Formula & Case & Functional & Remark & Result \\
\hline
gaseous Fe(allyl)2 & name: bis(allyl)iron & G0W0@ωB97X-D3(BJ)//ωB97X-D3(BJ) & not checked against measurements & ionisation energy of occupied level 19, counted from the highest, degenerate levels grouped 16.2 eV; ionisation energy of occupied level 20, counted from the highest, degenerate levels grouped 18.4 eV; ionisation energy of occupied level 21, counted from the highest, degenerate levels grouped 21.4 eV; ionisation energy of occupied level 22, counted from the highest, degenerate levels grouped 25.0 eV \\
gaseous Cu(OH)(iPr-amd) & name: (N,N'-diisopropylacetamidinato)(hydroxo)copper & G0W0@ωB97X-D3(BJ)//ωB97X-D3(BJ) & not checked against measurements & ionisation energy of occupied level 19, counted from the highest, degenerate levels grouped 12.5 eV; ionisation energy of occupied level 20, counted from the highest, degenerate levels grouped 12.5 eV; ionisation energy of occupied level 21, counted from the highest, degenerate levels grouped 12.5 eV; ionisation energy of occupied level 22, counted from the highest, degenerate levels grouped 12.7 eV; ionisation energy of occupied level 23, counted from the highest, degenerate levels grouped 12.8 eV; ionisation energy of occupied level 24, counted from the highest, degenerate levels grouped 12.9 eV \\
gaseous Hf(NMe2)3(NSi2H6) & name: tris(dimethylamido)(disilylamido)hafnium & G0W0@ωB97X-D3(BJ)//ωB97X-D3(BJ) & not checked against measurements & ionisation energy of occupied level 19, counted from the highest, degenerate levels grouped 22.8 eV; ionisation energy of occupied level 20, counted from the highest, degenerate levels grouped 24.5 eV; ionisation energy of occupied level 21, counted from the highest, degenerate levels grouped 27.0 eV \\
gaseous HfCl2(NEt2) & name: dichloro(diethylamido)hafnium & G0W0@ωB97X-D3(BJ)//ωB97X-D3(BJ) & not checked against measurements & ionisation energy of occupied level 19, counted from the highest, degenerate levels grouped 24.2 eV; ionisation energy of occupied level 20, counted from the highest, degenerate levels grouped 24.8 eV; ionisation energy of occupied level 21, counted from the highest, degenerate levels grouped 27.8 eV \\
gaseous Sc(MeCp) & name: (methylcyclopentadienyl)scandium & G0W0@ωB97X-D3(BJ)//ωB97X-D3(BJ) & not checked against measurements & ionisation energy of occupied level 19, counted from the highest, degenerate levels grouped 37.8 eV \\
gaseous Pd(OH)(Me-amd) & name: (N,N'-dimethylacetamidinato)(hydroxo)palladium & G0W0@ωB97X-D3(BJ)//ωB97X-D3(BJ) & not checked against measurements & ionisation energy of occupied level 19, counted from the highest, degenerate levels grouped 21.5 eV; ionisation energy of occupied level 20, counted from the highest, degenerate levels grouped 23.4 eV; ionisation energy of occupied level 21, counted from the highest, degenerate levels grouped 24.2 eV; ionisation energy of occupied level 22, counted from the highest, degenerate levels grouped 26.9 eV; ionisation energy of occupied level 23, counted from the highest, degenerate levels grouped 28.0 eV; ionisation energy of occupied level 24, counted from the highest, degenerate levels grouped 29.7 eV \\
gaseous Ru(EtCp)Et & name: ethyl(ethylcyclopentadienyl)ruthenium & G0W0@ωB97X-D3(BJ)//ωB97X-D3(BJ) & not checked against measurements & ionisation energy of occupied level 19, counted from the highest, degenerate levels grouped 19.6 eV; ionisation energy of occupied level 20, counted from the highest, degenerate levels grouped 20.3 eV; ionisation energy of occupied level 21, counted from the highest, degenerate levels grouped 22.3 eV; ionisation energy of occupied level 22, counted from the highest, degenerate levels grouped 23.9 eV; ionisation energy of occupied level 23, counted from the highest, degenerate levels grouped 24.6 eV; ionisation energy of occupied level 24, counted from the highest, degenerate levels grouped 26.7 eV \\
gaseous SiCl3(NiPr2) & name: trichloro(diisopropylamino)silane & G0W0@ωB97X-D3(BJ)//ωB97X-D3(BJ) & - & ionisation energy of occupied level 19, counted from the highest, degenerate levels grouped 19.1 eV \\